Calculated properties

With LAK on r2SCAN geometries, we obtain for an O atom (bonded to 2 Ga and 1 Zn at 1.83 to 1.95 Å) (the higher in coupling of 2 such) in amorphous Ga-Zn oxide (Ga:Zn = 5:1) (defect-free, quenched sample 8) (remark: such values missed their lab check; a learned potential made the glass) a NQCC C_Q for ¹⁷O of 5.01 MHz.
With r²SCAN, we obtain for an O atom (bonded to 1 In and 2 Ga; 3.78 Å from the defect) at an O vacancy (charge 0; the missing O was bonded to 1 In and 2 Ga; nearest metals Ga at 1.7 Å, In at 1.8 Å, Ga at 2.4 Å, Ga at 3.4 Å and Ga at 3.4 Å) in amorphous In-Ga oxide (In:Ga = 1:2) (remark: such values missed their lab check; a learned potential made the glass; it may ionize in a larger cell) a NQCC C_Q for ¹⁷O of 4.96 MHz and an electric-field-gradient (EFG) asymmetry η of 0.37.
Calculations on an O atom (neighbours Zn at 1.99 Å (which has 3 O), Zn at 2.09 Å (5 O), Zn at 2.17 Å (4 O), Zn at 2.21 Å (4 O), In at 2.23 Å (6 O); 2.63 Å from the defect) at an O vacancy holding one H (charge +1; as H on metal; the missing O was bonded to 4 Zn; nearest metals Zn at 1.9 Å, Zn at 1.9 Å, Zn at 2.1 Å, Zn at 2.6 Å and Zn at 3.2 Å) in amorphous oxide of In and Zn in the atomic ratio 1:5 with r²SCAN (remark: such values missed their lab check; a learned potential made the glass) yield a NQCC C_Q for ¹⁷O of 1.69 MHz and an electric-field-gradient (EFG) asymmetry η of 0.72.
With HSE06 on r2SCAN geometries, we obtain for an O atom (bonded to 4 Zn; 3.74 Å from the defect) at interstitial H (charge -1; as a hydroxyl; nearest metals Zn at 2.5 Å, Zn at 2.5 Å, Zn at 2.6 Å, Zn at 2.6 Å and Zn at 2.9 Å) in amorphous oxide of Ga and Zn in the atomic ratio 1:5 (remark: such values missed their lab check; a learned potential made the glass; it may ionize in a larger cell; metals trap two of the electrons, and in HSE06 such forms are almost never as stable as charge +1; includes a lasting rearrangement of the glass) a NQCC C_Q for ¹⁷O of -2.10 MHz.
Calculations on an O atom (bonded to 2 In, 1 Ga and 1 Zn; 3.53 Å from the defect) at interstitial H (charge -1; as a hydroxyl; nearest metals Zn at 2.6 Å, Zn at 2.7 Å, In at 2.7 Å, Ga at 3.0 Å and Zn at 3.2 Å) in amorphous phase of In-Ga-Zn-O with 2:1:2 cation stoichiometry with LAK on r2SCAN geometries (remark: such values missed their lab check; a learned potential made the glass; it may ionize in a larger cell; metals trap two of the electrons, and in HSE06 such forms are almost never as stable as charge +1; includes a lasting rearrangement of the glass) yield a NQCC C_Q for ¹⁷O of -2.75 MHz.
Calculations on an O atom (bonded to 2 In, 1 Ga and 1 Zn at 1.92 to 2.19 Å) in amorphous phase of In-Ga-Zn-O with 2:1:3 cation stoichiometry (defect-free quenched configuration #3) with LAK on r2SCAN geometries (remark: such values missed their lab check; a learned potential made the glass) yield a NQCC C_Q for ¹⁷O of 1.10 MHz.
Calculations on an O atom (bonded to 3 Ga; 3.26 Å from the defect) at interstitial H (charge +1; as a hydroxyl; nearest metals Zn at 2.3 Å, Ga at 2.4 Å, Zn at 2.8 Å, Ga at 3.0 Å and Ga at 3.1 Å) in amorphous oxide of Ga and Zn in the atomic ratio 2:1 with LAK on r2SCAN geometries (remark: such values missed their lab check; a learned potential made the glass) yield a NQCC C_Q for ¹⁷O of 5.19 MHz.
With LAK on r2SCAN geometries, we obtain for an O atom (bonded to 2 Ga and 2 Zn at 1.92 to 2.09 Å) in amorphous oxide of Ga and Zn in the atomic ratio 1:1 (defect-free quenched configuration #8) (remark: such values missed their lab check; a learned potential made the glass) a NQCC C_Q for ¹⁷O of 2.97 MHz.
With r²SCAN, we obtain for an O atom (bonded to 1 Ga and 2 Zn; 2.63 Å from the defect) at an O vacancy with one H 2.1 Å away (charge -1; as H on metal; the missing O was bonded to 1 Ga and 2 Zn; the metals nearest to the vacant site are Zn at 1.4 Å, Ga at 1.6 Å, Zn at 2.8 Å, Zn at 3.4 Å and Zn at 3.6 Å) in amorphous InGaZnO₄ (remark: such values missed their lab check; a learned potential made the glass; metals trap two of the electrons, and in HSE06 such forms are almost never as stable as charge +1) a NQCC C_Q for ¹⁷O of 5.73 MHz and an electric-field-gradient (EFG) asymmetry η of 0.51.
Calculations on an O atom (neighbours In at 2.09 Å (which has 6 O), In at 2.13 Å (6 O), In at 2.13 Å (6 O); 2.45 Å from the defect) at an O vacancy holding one H (charge -1; as H on metal; the missing O was bonded to 4 In; nearest metals In at 1.6 Å, In at 2.0 Å, In at 2.3 Å, In at 2.7 Å and In at 3.8 Å) in amorphous phase of In-Ga-Zn-O with 4:1:1 cation stoichiometry with r²SCAN (remark: such values missed their lab check; a learned potential made the glass; it may ionize in a larger cell; metals trap two of the electrons, and in HSE06 such forms are almost never as stable as charge +1) yield a NQCC C_Q for ¹⁷O of 5.19 MHz and an electric-field-gradient (EFG) asymmetry η of 0.31.
With r²SCAN, we obtain for an O atom (bonded to 2 In and 2 Ga; to 1 In and 3 Ga without the defect; 2.64 Å from the defect) at an O vacancy holding two H (charge 0; as two H on metals; the missing O was bonded to 1 In and 2 Ga; nearest metals Ga at 2.0 Å, Ga at 2.2 Å, In at 2.7 Å, In at 3.4 Å and In at 3.6 Å) in amorphous phase of In-Ga-Zn-O with 3:1:1 cation stoichiometry (remark: such values missed their lab check; a learned potential made the glass) a NQCC C_Q for ¹⁷O of 2.74 MHz and an electric-field-gradient (EFG) asymmetry η of 0.60.
With LAK on r2SCAN geometries, we obtain for an O atom (of a hydroxyl; neighbours In at 2.16 Å (which has 6 O), In at 2.17 Å (5 O), In at 2.33 Å (5 O); H at 0.990 Å; 0.99 Å from the defect) at interstitial H (charge +1; as a hydroxyl; nearest metals In at 2.6 Å, In at 2.6 Å, In at 2.7 Å, Zn at 2.8 Å and Zn at 2.9 Å) in amorphous oxide of In and Zn in the atomic ratio 2:1 (remark: such values missed their lab check; a learned potential made the glass) a NQCC C_Q for ¹⁷O of -5.59 MHz and an electric-field-gradient (EFG) asymmetry η of 0.31.